CsK₄CuO₂Se (P4/mmm)
functional: r2SCAN+D3(BJ)-ATM
lowest optical phonon at the zone centre (negative if imaginary): 52.69 cm⁻¹
mean electronic relative permittivity: 3.210
long-wavelength refractive index (mean over directions): 1.792

ordered MnFeHf₀.₅Zr₀.₅Si₂ (C222), under +5.4% shear between [010] and [001]
functional: r²SCAN
lowest optical phonon at the zone centre (negative if imaginary): 105.2 cm⁻¹

RbLi₂Bi (R3̄m)
functional: WC
lowest optical phonon at the zone centre (negative if imaginary): 40.45 cm⁻¹

Sr₃Au₂Mg₂P₄ (P3̄m1), lattice parameters set to Sr₃Ag₂Mg₂P₄ values
functional: HSE
lowest optical phonon at the zone centre (negative if imaginary): 45.54 cm⁻¹

Ba3P2Se8 (R-3m)
functional: r²SCAN
lowest optical phonon at the zone centre (negative if imaginary): -36.85 cm⁻¹

ordered Cs₀.₅Rb₀.₅Ga₀.₅In₀.₅O₂ (P2/m)
functional: r2SCAN+D3(BJ)
lowest optical phonon at the zone centre (negative if imaginary): 44.78 cm⁻¹
mean electronic relative permittivity: 3.999
long-wavelength refractive index (mean over directions): 2.000

SnSi3O8 (Pmmm)
functional: LDA
lowest optical phonon at the zone centre (negative if imaginary): 133.9 cm⁻¹

VSn2S3Se3 (R3), -1.2% biaxial strain in the (0001) plane
functional: rVV10
lowest optical phonon at the zone centre (negative if imaginary): 47.44 cm⁻¹

SrNbNO₂ (I4cm), +1% uniaxial strain parallel to [110]
functional: GGA-PBEsol
lowest optical phonon at the zone centre (negative if imaginary): 81.09 cm⁻¹

SrSb (Immm)
functional: vdW-DF3-opt2
lowest optical phonon at the zone centre (negative if imaginary): 58.64 cm⁻¹

GaAl3P2Bi2 (R3m), -0.75% biaxial strain in the (0001) plane
functional: SG4
lowest optical phonon at the zone centre (negative if imaginary): 22.57 cm⁻¹

Mg2Cd3S3Te2 (R3m), -1.6% uniaxial strain along [11-20]
functional: PET-OMat-S+D3(BJ) (machine-learned potential)
lowest optical phonon at the zone centre (negative if imaginary): 18.42 cm⁻¹

RbZn2BO3Br2 (R32)
functional: LDA
lowest optical phonon at the zone centre (negative if imaginary): 30.07 cm⁻¹

Mo₃Cu (P2/m)
functional: GGA-PBEsol
lowest optical phonon at the zone centre (negative if imaginary): 53.89 cm⁻¹

Ag₃Mg₂BiO₆ (C2/m)
functional: MACE-MPA-0 (machine-learned potential)
lowest optical phonon at the zone centre (negative if imaginary): 46.22 cm⁻¹

Sc₂HfCu (P4/mmm)
functional: LDA
lowest optical phonon at the zone centre (negative if imaginary): 110.6 cm⁻¹